[DFT (r2SCAN)] amorphous InGaZnO4 quenched at 270 K/ps, Zn atom (bonded to 4 O; 2.33 Å from the defect) at interstitial H (charge +1; as a hydroxyl; nearest metals Zn at 2.3 Å, In at 2.5 Å, Zn at 2.8 Å, In at 2.9 Å and Zn at 3.1 Å) (remark: such values missed their lab check; a learned potential made the glass): electric quadrupole interaction constant C_Q(⁶⁷Zn) = 19.3 MHz, quadrupolar asymmetry parameter η_Q = 0.76